Simulation summary

Within r²SCAN, the Na_{Ta} defect (3-fold site) in AlTa4C3 MAX phase (12.5% Na) is found to have a lattice constant a of 3.135 Å, a lattice constant c of 25.14 Å, a mean distance from the doped site to its 3 nearest neighbours of 2.525 Å and a change in volume per atom of 4.771 %.